First-principles data

Within rev-vdW-DF2, CCCH2CHC(O)O* dissociation to CCCH2CC(O)O* + H* at the (100) surface of iridium is found to have a r(C···H) of the scissile bond in the transition structure of 1.48 Å, a ν‡ (magnitude of the imaginary frequency, fixed slab) of 752 1/cm, a net Bader charge of the adsorbate at the transition state of -1.05 e and a change in forward activation energy on including zero-point energy of -0.17 eV. CH3CH2OH(a) → CH3CHOH(a) + H(a) on Ru(0001) precovered with 0.6 p-cymene/nm² (1.59 nm² cell, cymene: p-cymene) was studied in rev-vdW-DF2, where its r(C···H) of the scissile bond in the transition structure equals 1.50 Å, its ν‡ (magnitude of the imaginary frequency, fixed slab) equals 909 1/cm, its net Bader charge of the adsorbate at the transition state equals -0.14 e and its change in forward activation energy on including zero-point energy equals -0.16 eV. the H-elimination step cyclo[C(CH)CHCHCHCH]* → cyclo[C(C)CHCHCHCH]* + H* on an Rh(100) slab was studied in rev-vdW-DF2, where its r(C···H) of the scissile bond in the transition structure equals 1.56 Å, its ν‡ (magnitude of the imaginary frequency, fixed slab) equals 770 1/cm, its net Bader charge of the adsorbate at the transition state equals -0.47 e and its change in forward activation energy on including zero-point energy equals -0.13 eV.